| Compound | Case | Functional | Remark | Energy of the transition state less that on the clean surface, both relative to the gas [eV] |
|---|---|---|---|---|
| reaction Ti(N(CH3)2)2Cl2* → Ti(CH3NCH2)(N(CH3)2)Cl2* + H* on Al-terminated γ-TiAl(110) precovered with 5.8 C2H5 per nm² | surface cell area 1.37 nm² | RPBE//rev-vdW-DF2 | the surface itself rearranges; may include a further rebuilding of the surface; it binds differently on the clean surface | 1.96 |
| CH$_{3}$OH* → CH$_{2}$OH* + H* on acac-precovered Mo(321) (1.8 acac/nm²) | 1.67 nm² cell, acac: acetylacetonate | rev-vdW-DF2 | this method missed its lab check on clean surfaces' barriers; the layer has a lower arrangement that the search missed; the clean surface's cell may differ in width | 0.02 |
| N$_{2}$H$_{4}$* → NH$_{2}$NH* + H*, Rh(111), 2.5 Me-amd nm⁻² precoverage | 1.57 nm² cell, Me-amd: N,N'-dimethylacetamidinate | r2SCAN+rVV10//rev-vdW-DF2 | the same calculation in rev-vdW-DF2 missed its lab check on clean surfaces' barriers; the slab's lower magnetic state isn't used; the clean surface's cell may differ in width | 0.20 |
| the reaction MoBr4* → MoBr3* + Br* on Si-terminated Mo3Si(110) precovered with 5.9 I per nm² | 1.35 nm² cell | r2SCAN+rVV10//rev-vdW-DF2 | the same calculation in rev-vdW-DF2 missed its lab check on clean surfaces' barriers; the clean surface was searched harder than the layer; it binds differently on the clean surface | 3.30 |
| reaction Si2H6* + Cl* → SiH3SiH2* + HCl* on Ni-terminated δ-Ni2Si(100) (axes b < a < c) precovered with 5.7 Cl per nm² | surface cell area 1.05 nm² | optB88-vdW//rev-vdW-DF2 | the same calculation in rev-vdW-DF2 missed its lab check on clean surfaces' barriers | 1.79 |
| dissociation of adsorbed SiHCl$_{3}$ into adsorbed SiCl$_{3}$ and H on the F-covered, Si-terminated NbSi$_{2}$(10$\bar{1}$2) surface (16.3 F nm⁻²) | surface cell area 1.53 nm² | r2SCAN+rVV10//rev-vdW-DF2 | the same calculation in rev-vdW-DF2 missed its lab check on clean surfaces' barriers; the layer has a lower arrangement that the search missed; the barrier may be too high, as the path starts above the reactants' lowest state; the surface itself rearranges; the layer rearranges into a higher form than its reference, and a lower one may exist; may include a further rebuilding of the surface; the clean surface's value is doubtful | 3.40 |
| the reaction Cu(P(CH3)3)(Cp)* → Cu(cyclo[CCHCHCHCH])(P(CH3)3)* + H* on Al-terminated θ-CuAl2(001) precovered with 6.0 C2H5 per nm² | 1.83 nm² cell | optB88-vdW//rev-vdW-DF2 | the same calculation in rev-vdW-DF2 missed its lab check on clean surfaces' barriers; the barrier may be too high, as the path starts above the reactants' lowest state; the surface itself rearranges; the layer rearranges into a higher form than its reference, and a lower one may exist; the search may have missed a lower arrangement of the layer; it binds differently on the clean surface | 3.13 |
| surface reaction Ir(MeNC(Me)NMe)(CO)$_{2}$(a) → Ir(CH$_{3}$NC(CH$_{3}$)NCH$_{2}$)(CO)$_{2}$(a) + H(a) on Ir(111) with a preadsorbed Al density of 11.2 nm⁻² | 1.61 nm² cell, Me-amd: N,N'-dimethylacetamidinate | RPBE//rev-vdW-DF2 | the barrier may be far too high, as the path may not begin at the reactant's lowest pose; the search may have missed a lower arrangement of the layer; only an estimate, as no saddle converged; it binds differently on the clean surface | -0.40 |